First-principles data

| Crystal | Space group | System | Theory | Remark | Surface energy σ [J m⁻²] |
|---|---|---|---|---|---|
| Sc₃P₂S(103) slab | Immm | - | DFT (r2SCAN) | - | 0.78 |
| Zr₄RuPd(110) slab | I422 | - | DFT (r2SCAN) | - | 1.79 |
| Sc₆ZnTe₂(21-30) slab | P-62m | - | r2SCAN+rVV10 | - | 1.22 |
| CaCrO4 | I41/a | (213) surface, no spin | DFT (r2SCAN) | - | 0.47 |
| Pb₁₅CuS₄₈(20-1) slab | Cm | - | r2SCAN+rVV10 | - | 0.18 |
| TaMo(111) slab | Cmmm | - | r2SCAN+rVV10 | - | 3.17 |
| Ni₃PdGe₄(210) slab | P2₁/m | spin-restricted | DFT (r2SCAN) | - | 1.34 |
| In₂Ti₅N₃(01-18) slab | R-3m | - | DFT (PBEsol) | - | 1.79 |
| MnFe2Ga3 | Cmmm | (131) surface | DFT (r2SCAN) | - | 1.24 |
| SrAu₂O₄(123) slab | I4₁/a | - | DFT (r2SCAN) | may be polar | 1.57 |
| NbAs(107) slab | I4₁md | - | r2SCAN+rVV10 | - | 2.32 |
| 6H-CaAlSi | P63/mmc | (0001) surface | DFT (r2SCAN) | - | 0.95 |
| CuSbTe | C2/m | (100) surface | optB86b-vdW | - | 0.21 |
| Ca₇Mg₄PdO₁₂(21-31) slab | P3m1 | - | DFT (r2SCAN) | - | 1.03 |
| BaMgSn₂(010) slab | Pnma | - | DFT (r2SCAN) | perhaps lowered by a distortion | 0.49 |
| Eu2SiS4 | P21/m | (011) surface | DFT (r2SCAN) | - | 0.35 |
| U₅O₄S₅(001) slab | I4/mmm | - | DFT (PBEsol) | - | 0.53 |
| Ti₄VSi₃(411) slab | I4/mcm | - | DFT (r2SCAN) | - | 2.33 |
| Y₁₆Mo₁₅O₄₈Te(121) slab | P-1 | - | r2SCAN+U | - | 1.48 |
| AgHf₇O₁₆(001) slab | P1 | - | DFT (r2SCAN) | may be polar | 1.06 |
| CuAl2-type Zr₂Ni(321) slab | - | spin-restricted | r2SCAN+rVV10 | - | 2.22 |
| SrCa3La2Sb2O12 | P1 | (11-2) surface | DFT (r2SCAN) | - | 1.25 |
| Ag₁₆AuSn₇Te₈S₁₆(001) slab | Cm | - | r2SCAN+rVV10 | - | 0.40 |
| AgSn2Se3 | C2/m | (010) surface | r2SCAN+rVV10 | - | 0.43 |